trigonal Ge2SbAuTe5 (space group #156), (11-20) surface, 4.2 Å thick layer; PBE; mean nearest-neighbor separation: 2.722 Å; distance between the top and bottom atomic planes of the slab: 2.308 Å; shortest nearest-neighbor distance: 2.674 Å
orthorhombic BiSbO4 (bismuth antimonate) (space group #65), (010) surface, 7.4 Å thick layer; PBE; electron affinity: 4.52 eV
monoclinic Ga3Al3N5As (space group #8), Zn_{Ga} center (site 3 of 3), 16.7% Zn doping; PBE; cell parameter a: 12.42 Å; b lattice parameter: 3.223 Å; c: 7.947 Å; average bond length at the dopant site (4 nearest neighbors): 2.056 Å; volumetric strain based on volume per atom: -0.541 %
rhombohedral ScZnInO4 (space group #160); SevenNet-0 (machine-learned potential); compression modulus: 146 GPa
CsNa2BO3, (100)-oriented film, thickness t ≈ 9 Å; PBE; electron affinity: 2.31 eV
zincblende zinc(II) oxide; PBEsol; cell parameter a: 4.559 Å; ρ: 5.704 g/cc; mean nearest-neighbor separation: 1.974 Å; mean interatomic distance between oxygen and its 4 nearest neighbouring atoms: 1.974 Å; vs measured: a = 4.463 Å (zinc blende); ZnO (hexagonal, P63mc): density = 5606 kg/m³ (293 K)
tetragonal Ta2Si (ditantalum silicide) (space group #140), Sn_{Si} center, 12.5% Sn doping; r2SCAN; density of electronic states g(E) within roughly 0.4 eV on either side of the Fermi level: 0.560 states/eV per atom
orthorhombic ordered W0.5Mo0.5GeSi (space group #65), Ga_{Ge} center, substitution level 1/12; r2SCAN; density of electronic states g(E) within roughly 0.4 eV on either side of the Fermi level: 0.168 states/eV per atom
monoclinic ZrPtS2Se2 (space group #6), ultrathin sheet, 1-layer; rev-vdW-DF2; mean nearest-neighbor separation: 2.476 Å; vertical distance between the top and bottom atoms: 3.289 Å; cell parameter a: 3.660 Å; b lattice parameter: 6.024 Å
rhombohedral ordered In0.8Al0.2P0.2As0.8 (space group #160), (11-20) surface, 4.3 Å thick layer; PBE; surface energy σ: 0.40 J/m^2
hexagonal LiHg3 (space group #194), neutral Hg_{Li} center, mercury-rich, 24 atoms/cell; r2SCAN+D3(BJ) (remark: doubtful: it includes the strain energy of another functional's geometry); formation energy E_f: 0.23 eV
GeSe2 (space group Fdd2), (100) surface, 12.7 Å film; PBE; electron affinity: 4.26 eV
orthorhombic Ti2N2FBr (space group #25), ultrathin sheet, 2-layer; PBE+D3(BJ) (remark: doubtful); ionisation energy: 6.56 eV
monoclinic ordered Ge0.5Si0.5O2 (space group #5); r2SCAN (remark: doubtful); hole effective mass (harmonic mean over directions): 4.591 mₑ
CuPt-ordered InGaSb2 (space group R3m), (11-20) surface, 9.1 Å film; PBE; ionisation energy: 4.57 eV
rhombohedral PbSnSe2 (space group #166), neutral Pb_{Sn} center, 28-atom cell, μi = μi(pure element); r2SCAN (remark: doubtful: it includes the strain energy of another functional's geometry); formation energy E_f: -0.51 eV
D019 NbCo3; WC; density of electronic states g(E) within roughly 0.2 eV on either side of the Fermi level: 0.988 states/eV per atom
orthorhombic W2C (tungsten semicarbide) (space group #60), (001) surface, 5.2 Å thick layer; PBEsol; mean nearest-neighbor separation: 2.052 Å; distance between the top and bottom atomic planes of the slab: 3.500 Å; shortest nearest-neighbor distance: 2.051 Å
half-Heusler titanium cobalt antimonide (space group #216); r2SCAN; theoretical bandgap energy: 1.18 eV
W2Mo (space group P-3m1), (10-10) surface, 15.4 Å film; PBEsol; mean nearest-neighbor separation: 2.637 Å; distance between the top and bottom atomic planes of the slab: 13.78 Å; shortest nearest-neighbor distance: 2.529 Å
orthorhombic dicalcium germanide, (010) surface, 7.2 Å thick layer; r2SCAN; mean nearest-neighbor separation: 2.897 Å; distance between the top and bottom atomic planes of the slab: 5.833 Å; shortest nearest-neighbor distance: 2.856 Å
CdHg2Te3 (space group P3m1), Bi substituting for Te (next to 1 Cd and 3 Hg), 1 in 12; r2SCAN (remark: doubtful: the moment doesn't fit the electron count, so bands are partly filled on this k-mesh); net spin magnetic moment per cell: 0.555 μ_B; largest atomic spin magnetic moment: 0.118 μ_B
2H-zinc(II) selenide, (10-10) surface, 6.9 Å thick layer; LDA; ionisation energy: 5.87 eV; vs measured: ZnSe (F-43m): ionisation energy = 6.7 eV (approximate)
monoclinic IrPt (space group #12), (100) surface, 4.5 Å thick layer; PBE; vacuum work function: 5.51 eV
PbSb2O6-type calcium metaantimonate; r2SCAN; formation energy per atom: -2.14 eV atom⁻¹
tetragonal ordered Zr0.25Ti0.75O2 (space group #121); PBEsol; volume: 10.1 Å3/atom
Fe2CoNi (space group P4/mmm), neutral Fe vacancy, 32-atom cell; PBEsol; density of electronic states g(E) within roughly 0.4 eV on either side of the Fermi level: 0.915 states/eV per atom; degree of spin polarisation around EF: -60.85 %; net spin magnetic moment per cell: 59.19 μ_B; largest atomic spin magnetic moment: 2.701 μ_B
hexagonal Ni6Cd2HgPb3 (space group #187); PET-OMat-S (machine-learned potential); compression modulus: 94 GPa
tetragonal YScCo4B4 (space group #123), Zr_{Y} center, substitution level 1/4; MACE-MPA-0 (machine-learned potential); substitution energy: 0.04 eV
rhombohedral PbBrI (space group #160), ultrathin sheet, 2-layer; rev-vdW-DF2 (remark: doubtful); electron affinity: 4.04 eV
Sr2ZrTiO6 (space group I4/m); r2SCAN+D3(BJ)-ATM; average high-frequency dielectric constant: 4.838; zero-frequency electronic refractive index (directional average): 2.200; Δn (ne − no): 0.015
corundum-type indium(III) oxide, (0001) surface, 4.8 Å thick layer; PBE; electron affinity: 4.34 eV; vs measured: In2O3 (Ia-3): electron affinity = 4.5 eV